First-principles data

Calculations on Ni9GaSn2 [P4/mmm, No. 123] with r2SCAN meta-GGA yield a D(EF) of 0.50 per eV per atom. With r2SCAN meta-GGA, we obtain for CuSO4 [P-42c, No. 112] an electron effective mass mn* (density of states) of 4.9 m₀, an effective conduction band density of states (300 K) of 2.7e+20 per cm³, a ΔE to next CB (same spin) of 4.83 eV, a hole effective mass mh* of 4.7 m₀, a mdh* of 7.0 m₀ and a NV (300 K) of 4.7e+20 per cm³. With r2SCAN+rVV10, we obtain for C8H5NiS3Se2 [P21] an electron effective mass along an axis tilted 10 degrees from [101] of 8.4 m₀, a me* along b of 16 m₀ and an electron effective mass along an axis tilted 26 degrees from [10−1] of 19 m₀. Calculations on K3Ba2AmO6 [C2/m, No. 12] with r2SCAN meta-GGA yield an electron effective mass mn* (density of states) of 7.3 m₀, an effective conduction band density of states (300 K) of 4.9e+20 per cm³, a ΔE to next CB (same spin) of 0.01 eV, an E_CBM(opposite spin) − E_CBM of 1.65 eV, a hole effective mass mh* of 7.4 m₀ and a mdh* of 9.1 m₀. With r2SCAN+U+rVV10 shifted to the HSE06 gap, we obtain for AgMn5Br12 [C2/m] a refractive index at 589 nm for light polarized at 24° to a of 1.67, a nb(589 nm) of 1.83 and a principal refractive index at 589 nm (axis inclined 33° to c) of 1.95. Calculations on Sc4GeS3 [I4/mmm, No. 139] with r2SCAN meta-GGA yield a Drude plasma frequency of 4.54 eV, an rms band velocity at the Fermi level of 6.36 ×10⁵ m/s, an electrical resistivity times electron MFP of 15.6 ×10⁻¹⁶ Ω m², a lowest plasma frequency ωp of 4.27 eV, a ħω_p (max) of 4.67 eV and a resistivity × MFP along the best axis of 15.0 ×10⁻¹⁶ Ω m². Calculations on Cd2PdCl6 [C2/c, No. 15] with r2SCAN+rVV10 yield a formation enthalpy of -1.11 eV/atom. Calculations on BaSnO3 [C2/c, No. 15] with r2SCAN meta-GGA yield a zz component of the Ba electric-field-gradient tensor in its principal axis system of 5.67 ×10²¹ V/m², a Ba-site field-gradient asymmetry parameter of 0.86, a magnitude of the Ba quadrupole coupling constant of 32.4 MHz and a highest pure quadrupole resonance frequency of barium of 18.1 MHz.